CdCu2SiS2Te2 (No. 5), arsenic atom occupying a tellurium lattice site (As_{Te}), 1 of 8 replaced by r²SCAN → energy of substitution 0.70 eV
D03 GaFe3 (No. 225), chromium atom occupying an iron lattice site (Cr_{Fe}) (next to 8 Fe), 1 of 24 replaced by r2SCAN+rVV10 → density of states within about 0.4 eV of the Fermi energy 0.769 states/eV per atom, spin polarisation near the Fermi level -48.26 %, total spin moment per cell 57.97 μB, max. atomic spin moment ms 2.751 μB
CaNiGa4 (Pmma), (001) surface, 13.6 Å film by r²SCAN → average nearest-neighbor distance 2.541 Å, extent of the slab's atomic coordinates along the surface normal 12.18 Å, minimum interatomic distance 2.280 Å
Al4PAs3 (No. 160), neutral aluminum vacancy (V_{Al}) (site 1 of 4), 32-atom cell, chemical potentials of the pure elements by GGA-PBEsol (remark: doubtful) → E_f 4.57 eV